First-principles data

3C-silicon carbide (F-43m), substitutional lithium on the carbon site, q = +1, spin moment 2 μB, Li relaxed off-site into an interstitial-vacancy-like configuration, defect density 1e20 cm⁻³, T = 300 K, RTA without phonon-carrier scattering / HSE06 (partly with r²SCAN force constants) + T-matrix and Boltzmann transport (remark: the same calculation in r2SCAN missed its lab check on dopants that give free carriers; the defect's scattering is probably a little low; leaves out scattering by the defect's spin or reorientation; may not be converged in the phonon mesh; from a small supercell, whose images affect the defect strongly; rough, as a distortion around the defect is nearly unstable) / upper cutoff frequency for 50% of the cumulative phonon thermal conductivity 8.7 THz / phonon MFP at 50% thermal conductivity accumulation 34 nm